DFT results

[HSE06 on r2SCAN geometries] low-density a-InGaZnO4 (ρ = 4.75 g/cm³), In atom (neighbours O at 2.10, 2.17, 2.19 and 2.20 Å; H at 1.75 Å; nearest metal Ga at 2.95 Å; 1.75 Å from the defect) at interstitial H (charge -1; as H on metal; nearest metals In at 1.7 Å, Ga at 2.8 Å, Ga at 3.5 Å and Zn at 3.7 Å) (remark: such values missed their lab check, which had only other elements; a learned potential made the glass; usually not the lowest form at this charge): quadrupole coupling constant C_Q of ¹¹⁵In = 484 MHz, quadrupolar asymmetry parameter ηQ = 0.71